DFT results

formula  symmetry  case  theory  remark  result
α-aluminum oxide  No. 167  copper interstitial defect, charge 0, spin 1/2, about C1 symmetry, nucleus: O with 3 Al at 1.80 to 1.89 Å and 1 Cu at 2.03 Å, 2.45 Å from the atom with the most spin  r2SCAN on HSE06 geometries  this charge is never the stable one; the sign means little, as η is near 1  quadrupole coupling eQVzz/h of ¹⁷O -2.09 MHz
InGaZnO4  P2/m  interstitial F next to interstitial F, Ga and Zn ordered in rows, charge -1, spin 1/2, about Cs symmetry, nucleus: O with 2 Zn at 1.91 to 2.04 Å and 2 Ga at 1.93 to 2.05 Å, 2.44 Å from the atom with the most spin, mean of 2 alike  r2SCAN on HSE06 geometries  this charge is never the stable one  quadrupole coupling eQVzz/h of ¹⁷O -1.64 MHz; net spin on the atom (in its Voronoi cell) 0.065 electrons
β-gallium(III) oxide  -  interstitial gallium, charge +2, spin 1/2, about Cs symmetry, nucleus: O with 3 Ga at 1.84 to 1.94 Å, 4.53 Å from the atom with the most spin, mean of 2 alike  r2SCAN on HSE06 geometries  this charge is never the stable one  quadrupole coupling eQVzz/h of ¹⁷O 5.16 MHz; net spin on the atom (in its Voronoi cell) 0.003 electrons
bixbyite indium(III) oxide  No. 206  defect pair of a missing indium atom and a hydrogen interstitial defect, charge -1, spin 1/2, on the In site with 6 O at a mean 2.19 Å, about C1 symmetry, nucleus: O with 1 H at 2.05 Å and 3 In at 2.14 to 2.15 Å, 2.98 Å from the atom with the most spin  r2SCAN on HSE06 geometries  this charge is never the stable one  quadrupole coupling eQVzz/h of ¹⁷O 2.58 MHz; net spin on the atom (in its Voronoi cell) 0.044 electrons
monoclinic hafnia  No. 14  interstitial hafnium, charge +3, spin 1/2, about C1 symmetry, nucleus: O with 4 Hf at 2.04 to 2.22 Å, 2.04 Å from the atom with the most spin  DFT-HSE06  the sign means little, as η is near 1  quadrupole coupling eQVzz/h of ¹⁷O -1.68 MHz; field-gradient asymmetry η 0.91
magnesium oxide  -  defect pair of a hydrogen interstitial defect and a hydrogen interstitial defect, charge +1, spin 1/2, about D2h symmetry, nucleus: O with 6 Mg at 2.07 to 2.16 Å, 3.07 Å from the atom with the most spin, mean of 4 alike  r2SCAN on HSE06 geometries  this charge is never the stable one  quadrupole coupling eQVzz/h of ¹⁷O -0.21 MHz; net spin on the atom (in its Voronoi cell) 0.014 electrons
monoclinic zirconium dioxide  No. 14  oxygen–zirconium divacancy, charge -3, spin 1/2, on the O site with 3 Zr at a mean 2.09 Å, about C1 symmetry, nucleus: O with 4 Zr at 2.16 to 2.28 Å, 2.25 Å from the atom with the most spin  PBEsol on HSE06 geometries  the sign means little, as η is near 1  quadrupole coupling eQVzz/h of ¹⁷O -0.57 MHz
rutile TiO2  P42/mnm  Ga on Ti's site, charge +1, spin 1, about Cs symmetry, nucleus: O with 3 Ti at 1.92 to 2.09 Å, 2.71 Å from the atom with the most spin, mean of 2 alike  r2SCAN on HSE06 geometries  -  quadrupole coupling eQVzz/h of ¹⁷O -1.57 MHz; net spin on the atom (in its Voronoi cell) 0.079 electrons
wurtzite ZnO  P63mc  Ru on Zn's site, charge +1, spin 5/2, about C3v symmetry, nucleus: O with 4 Zn at 1.97 to 2.01 Å, 3.19 Å from the atom with the most spin  r2SCAN on HSE06 geometries  -  quadrupole coupling eQVzz/h of ¹⁷O 0.28 MHz; net spin on the atom (in its Voronoi cell) 0.007 electrons
α-quartz silica  -  defect pair of oxygen-site carbon and silicon-site tin, charge -1, spin 1/2, about C1 symmetry, nucleus: O with 2 Si at 1.60 to 1.64 Å, 2.81 Å from the atom with the most spin  r2SCAN on HSE06 geometries  -  quadrupole coupling eQVzz/h of ¹⁷O -4.76 MHz; net spin on the atom (in its Voronoi cell) 0.035 electrons
rutile GeO2  P42/mnm  vacancy of Ge, charge -2, spin 1, about Ci symmetry, nucleus: O with 2 Ge at 1.90 Å, with the most spin, mean of 2 alike  r2SCAN on HSE06 geometries  the sign means little, as η is near 1  quadrupole coupling eQVzz/h of ¹⁷O -11.6 MHz
Si2N2O  Cmc21  O on N's site next to interstitial H, charge -1, spin 1/2, about C1 symmetry, nucleus: O with 2 Si at 1.63 Å, part of the defect, 3.88 Å from the atom with the most spin  r2SCAN on HSE06 geometries  this charge is never the stable one  quadrupole coupling eQVzz/h of ¹⁷O -5.06 MHz; net spin on the atom (in its Voronoi cell) 0.002 electrons
hafnon (hafnium silicate)  -  hafnium–oxygen divacancy, charge -3, spin 1/2, about Cs symmetry, nucleus: O with 1 Si at 1.63 Å and 2 Hf at 2.19 to 2.28 Å, 1.63 Å from the atom with the most spin  PBEsol on HSE06 geometries  the sign means little, as η is near 1  quadrupole coupling eQVzz/h of ¹⁷O 3.09 MHz